{"formula": "the reaction AlHCl* → AlH* + Cl* on Al-terminated Al3Ta(110)", "xc": "harmonic transition-state theory on optB88-vdW//rev-vdW-DF2", "remark": "the same calculation in rev-vdW-DF2 missed its lab check on barriers; no saddle was found on the path", "log₁₀ of the forward rate constant k_f (s⁻¹) at 200 °C": 8.5, "log₁₀ of the forward rate constant k_f (s⁻¹) at 300 °C": 9.4, "log₁₀ of the forward rate constant k_f (s⁻¹) at 400 °C": 10.0}
{"formula": "dissociation of adsorbed Al(CH3CH(CH2)CH3)(Cp) into adsorbed Al(Cp) and CH3CH(CH2)CH3 fragments on the Al/Sc-terminated Al3Sc(111) surface", "xc": "harmonic transition-state theory on optB88-vdW//rev-vdW-DF2", "remark": "the same calculation in rev-vdW-DF2 missed its lab check on barriers", "log₁₀ of the forward rate constant k_f (s⁻¹) at 200 °C": 4.8, "log₁₀ of the forward rate constant k_f (s⁻¹) at 300 °C": 6.2, "log₁₀ of the forward rate constant k_f (s⁻¹) at 400 °C": 7.1, "log₁₀(k_−1/s⁻¹), reverse step, per site with θ = 1 for each reacting adsorbate, T = 300 °C": 6.5}
{"formula": "the reaction Al(CH3)Cl2* → Al(CH3)Cl* + Cl* on Rh(111)", "xc": "harmonic transition-state theory on rev-vdW-DF2", "remark": "this method missed its lab check on barriers", "log₁₀ of the forward rate constant k_f (s⁻¹) at 200 °C": 11.8, "log₁₀ of the forward rate constant k_f (s⁻¹) at 300 °C": 12.0, "log₁₀ of the forward rate constant k_f (s⁻¹) at 400 °C": 12.1, "log₁₀(k_−1/s⁻¹), reverse step, per site with θ = 1 for each reacting adsorbate, T = 300 °C": 10.0, "log10 of the reactive sticking probability at 300 °C": 0.0}
{"formula": "Si3H8* dissociation to SiH3SiH2SiH2* + H* on the NiSi(111) surface exposing both Ni and Si", "xc": "harmonic transition-state theory on RPBE//rev-vdW-DF2", "remark": "the reactant is unbound in this method, so this means little", "log₁₀ of the forward rate constant k_f (s⁻¹) at 200 °C": 11.1, "log₁₀ of the forward rate constant k_f (s⁻¹) at 300 °C": 11.2, "log₁₀ of the forward rate constant k_f (s⁻¹) at 400 °C": 11.3}
{"formula": "the reaction CH3NCCH2* → CH2CNCH2* + H* on Si-terminated CoSi2(111)", "xc": "harmonic transition-state theory on rev-vdW-DF2", "remark": "this method missed its lab check on barriers", "log₁₀ of the forward rate constant k_f (s⁻¹) at 200 °C": -1.8, "log₁₀ of the forward rate constant k_f (s⁻¹) at 300 °C": 0.7, "log₁₀ of the forward rate constant k_f (s⁻¹) at 400 °C": 2.4, "log₁₀(k_−1/s⁻¹), reverse step, per site with θ = 1 for each reacting adsorbate, T = 300 °C": 9.0, "log10 of the reactive sticking probability at 300 °C": 0.0}
{"formula": "*CH3 + *O → *CH2 + *OH on Co(0001)", "xc": "harmonic transition-state theory on optB88-vdW//rev-vdW-DF2", "remark": "the same calculation in rev-vdW-DF2 missed its lab check on barriers", "log10 of the forward reaction rate per site in s⁻¹ at unit coverages and 200 °C": 0.1, "log10 of the forward reaction rate per site in s⁻¹ at unit coverages and 300 °C": 2.4, "log10 of the forward reaction rate per site in s⁻¹ at unit coverages and 400 °C": 4.0, "log₁₀(k_−1/s⁻¹), reverse step, per site with θ = 1 for each reacting adsorbate, T = 300 °C": 5.7}
{"formula": "the reaction CH3NCH2* → CH2NCH2* + H* on N/Ti-terminated TiN(100)", "xc": "harmonic transition-state theory on optB88-vdW//rev-vdW-DF2", "remark": "the same calculation in rev-vdW-DF2 missed its lab check on barriers", "log₁₀ of the forward rate constant k_f (s⁻¹) at 200 °C": 4.0, "log₁₀ of the forward rate constant k_f (s⁻¹) at 300 °C": 5.4, "log₁₀ of the forward rate constant k_f (s⁻¹) at 400 °C": 6.3, "log₁₀(k_−1/s⁻¹), reverse step, per site with θ = 1 for each reacting adsorbate, T = 300 °C": 11.2, "log10 of the reactive sticking probability at 300 °C": -2.0}
{"formula": "the reaction Ti(N(CH3)2)(Cp)* → Ti(Cp)* + N(CH3)2* on Al-terminated γ-TiAl(110)", "xc": "harmonic transition-state theory on RPBE//rev-vdW-DF2", "remark": "may include the slab's own magnetism", "log₁₀ of the forward rate constant k_f (s⁻¹) at 200 °C": 3.8, "log₁₀ of the forward rate constant k_f (s⁻¹) at 300 °C": 5.5, "log₁₀ of the forward rate constant k_f (s⁻¹) at 400 °C": 6.6, "log₁₀(k_−1/s⁻¹), reverse step, per site with θ = 1 for each reacting adsorbate, T = 300 °C": 4.4}